DFT results

[Ce(NH$_{3}$)(OH)(H$_{2}$O)$_{6}$]²⁺ dissolved in water, square antiprismatic, doublet | B3LYP-D4/C-PCM with 12 explicit outer waters | mean bond length from Ce to ammonia: 2.645 Å | mean bond length from Ce to hydroxide: 2.399 Å | mean bond length from Ce to water: 2.626 Å | number of hydrogen bonds donated to the outer waters: 13 | number of hydrogen bonds accepted from the outer waters: 7